Calculated properties

Calculations on thermal ALD of NiSi on Ni/Si-terminated NiSi(111) from Ni(dmap)2, then SiHCl3, then H2 (doses: 10 Pa for 2 s then 100 Pa for 10 s then 100 Pa for 10 s, with 5 s purges, dmap: 1-dimethylamino-2-propoxide) with a mean-field microkinetic model on RPBE//rev-vdW-DF2 (worse than guessing on published processes) (remark: this model missed its lab check; the precursor already loosens a ligand as it lands; the model has no sink for the precursor's carbon, so any that stays limits growth; saturation is unsure, as dense layers rebuild the surface; self-limited growth, off the film's composition) yield a net areal density of Ni atoms added per cycle at 400 °C of 3.1 atoms/nm².
With a mean-field microkinetic model on r²SCAN+rVV10//rev-vdW-DF2 (worse than guessing on published processes), we obtain for thermal ALD of Ni on Ni(111) using Ni(CH2CHCH2)2 and O3 (doses: 10 Pa for 2 s then 100 Pa for 10 s, with 5 s purges) (remark: this model missed its lab check; the growth of metal is probably false, as such processes give oxides; the model has no sink for the precursor's carbon, so any that stays limits growth; saturation is unsure, as dense layers rebuild the surface; self-limited growth, with solid NiO favoured) a net areal density of Ni atoms added per cycle at 200 °C of 2.1 atoms/nm².